Computed values

When the band of the O-H stretch of weakly hydrogen-bonded OH bonded to Si (2 modes per cell) at the reacting site before the step O-H* + HfCl4 → O-HfCl3* + HCl on hydroxylated α-cristobalite SiO2(101) (single silanols, 4.9 OH/nm²) (A_cell = 1.6 nm²) is calculated with GGA-PBEsol (remark: not checked against measurements), the IR intensity per cell with the field normal to the surface is 29 km/mol.
When the band of the Si-Si stretch of SiH2 bonded to two Si (mixed with the Si-Si stretch of SiH3 bonded to Si; motion of the slab's own bonds; one mode per cell) at the reacting site before the step Si2H5* → SiH* + SiH4(g) (at two bonded surface atoms (Si-Si2H5 and Si-H)) on (110)-oriented silicon with hydrogen surface termination outside the reaction site (A_cell = 1.3 nm²) is calculated with rev-vdW-DF2 (remark: not checked against measurements; less sure, as it couples to atoms that were held), the IR intensity per cell with the field normal to the surface is 0.0 km/mol.
When the band of the rock of CH3 bonded to N (mixed with the antisymmetric deformation of CH3 bonded to N; the highest in wavenumber of 4 such; one mode per cell) at the reacting site after the step N-H* + SiMe2(NMe2)2 → N-SiMe2(NMe2)* + HNMe2 on β-Si3N4(0001) with 6.0 NH2 and 6.0 NH per nm² (1.5 nm² cell) is calculated with rev-vdW-DF2 (remark: not checked against measurements; the product may have lower forms), the IR intensity per cell with the field normal to the surface is 9.8 km/mol.
We ran rev-vdW-DF2 on the band of the Ga-H stretch of GaH bonded to three N (one mode per cell) at the reacting site after the step H2(g) → H* + H* (at an adatom and the nearest rest atom (bare Ga and bare Ga)) on clean GaN(0001)-2×2 with Ga adatoms (A_cell = 1.0 nm²) (remark: not checked against measurements; the product may have lower forms) and found that its IR intensity per cell with the field normal to the surface is 13 km/mol.
We ran rev-vdW-DF2 on the band of the bend of GeH bonded to three Si (2 modes per cell) at the reacting site after the step Si-H* + MoO2Cl2 → Si-MoO2Cl* + HCl on H:Si0.5Ge0.5(100)-2×1 with both atoms of every dimer singly H-terminated (A_cell = 1.2 nm²) (remark: not checked against measurements; one random arrangement of the alloy; the product may have lower forms) and found that its IR intensity per cell with the field normal to the surface is 0.2 km/mol.
We ran r2SCAN+rVV10 on the band of the in-plane vibration of H bonded to three Ru (the lower in wavenumber of 2 such; one mode per cell) at the reacting site after the step H2O → OH* + H* (H2O dissociates at a bond to H) on bare Ru(0001) (1.0 nm² cell) (remark: not checked against measurements; the product may have lower forms) and found that its IR intensity per cell with the field normal to the surface is 0.0 km/mol.
When the band of the skeletal bend at Mo bonded to Cl and three O (mixed with the skeletal bend at In bonded to six O; 3 modes per cell) at the reacting site after the step O-H* + MoO2Cl2 → O-MoO2Cl* + HCl on hydroxyl-terminated bixbyite In2O3(111) with 3.4 bridging OH groups per square nanometer (A_cell = 1.8 nm²) is calculated with GGA-PBEsol (remark: not checked against measurements; noisy force constants; the product may have lower forms; rough, from few k-points), the in-plane infrared intensity I_x + I_y per cell is 47 km/mol.
When the band of the skeletal bend at OH bonded to two Hf (mixed with the antisymmetric Hf-O stretch of OH bonded to two Hf; bend of OH bonded to two Hf; one mode per cell) at the reacting site before the step O-H* + HfCl4 → O-HfCl3* + HCl on OH-terminated monoclinic HfO2(001) (7.6 bridging OH nm⁻²) (A_cell = 1.1 nm²) is calculated with r2SCAN+rVV10 (remark: not checked against measurements; less sure, as it couples to atoms that were held), the IR intensity per cell with the field normal to the surface is 3.2 km/mol.
We ran GGA-PBEsol on the band of the antisymmetric C-H stretch of CH3 bonded to N (6 modes per cell) at the reacting site after the step Ge-H* + Hf(NEtMe)4 → Ge-Hf(NEtMe)3* + HNEtMe on hydrogen-terminated germanium (100)-(2×1) with one hydrogen atom at each end of every dimer (A_cell = 1.3 nm²) (remark: not checked against measurements; the product may have lower forms) and found that its IR intensity per cell with the field normal to the surface is 23 km/mol.
We ran rev-vdW-DF2 on the band of the bend of OH bonded to three La (mixed with the bend of OH bonded to two La; the 5th highest in wavenumber of 6 such; 6 modes per cell) on hydroxylated (0001) surface of hexagonal La2O3 with 10.0 OH groups per square nanometer (A_cell = 1.2 nm²) (remark: not checked against measurements; one of several forms of this termination) and found that its IR intensity per cell with the field normal to the surface is 17 km/mol.
When the band of the bend of OH bonded to three Zn (the higher in wavenumber of 2 such; 4 modes per cell) on hydroxylated wurtzite ZnO(10-10), with 3.0 terminal OH, 3.0 bridging OH and 3.0 H2O per nm² (1.3 nm² cell) is calculated with r2SCAN+rVV10 (remark: not checked against measurements), the IR intensity per cell with the field normal to the surface is 8.7 km/mol.
When the band of the O-H stretch of hydrogen-bonded OH bonded to three Al (5 modes per cell) on hydroxylated α-Al2O3(1-102) slab bearing 4.1 terminal and 4.1 bridged OH per square nanometer of surface (A_cell = 1.2 nm²) is calculated with rev-vdW-DF2 (remark: not checked against measurements), the IR intensity per cell with the field normal to the surface is 770 km/mol.
We ran r2SCAN+rVV10 on the band of the bend of CH bonded to two C (mixed with the C-C stretch of CH bonded to two C; the highest in wavenumber of 8 such; 2 modes per cell) at the reacting site after the step aniline → NHPh* + H* (aniline dissociates at a bond to H) on clean (111) surface of copper (A_cell = 0.9 nm²) (remark: not checked against measurements; the product may have lower forms) and found that its IR intensity per cell with the field normal to the surface is 4.7 km/mol.
We ran GGA-PBEsol on the band of the N-H stretch of hydrogen-bonded NH3 bonded to Al (the lower in wavenumber of 2 such; 3 modes per cell) on AlN(0001) with three NH2 and one NH3 per four surface Al atoms (one adsorbate on each) (A_cell = 1.0 nm²) (remark: not checked against measurements; the slab has an unscreened polarization field) and found that its IR intensity per cell with the field normal to the surface is 1.2 km/mol.
When the band of the torsion of CH3 bonded to Si (2 modes per cell) at the reacting site after the step Si-H* + SiMe3(NMe2) → Si-SiMe3* + HNMe2 on 4H-SiC(0001) surface with each topmost Si atom terminated by one H (A_cell = 1.0 nm²) is calculated with GGA-PBEsol (remark: not checked against measurements; the product may have lower forms; less sure, as it couples to atoms that were held; rough, from few k-points), the in-plane infrared intensity I_x + I_y per cell is 0.9 km/mol.
When the band of the bend of OH bonded to two Sn (the higher in wavenumber of 2 such; 6 modes per cell) on hydroxylated rutile SnO2(110), with 4.7 terminal OH and 4.7 bridging OH per nm² (A_cell = 1.3 nm²) is calculated with GGA-PBEsol (remark: not checked against measurements), the IR intensity per cell with the field normal to the surface is 6.1 km/mol.